CuDyGe(10-10) slab in No. 186, outermost layer half a plane of Dy, subsurface CuGe | r²SCAN | specific surface energy: 1.8 J m-2
parawollastonite (CaSiO3) in P21/c, O vacancy, site 4e at 0.24 0.63 0.01 | r2SCAN with HSE06 band edges | E(0/2+) - E_VBM: 3.44 eV | E_CBM - E(0/2+): 3.27 eV | E(-/0) - E_VBM: 6.50 eV | E_CBM - E(-/0): 0.21 eV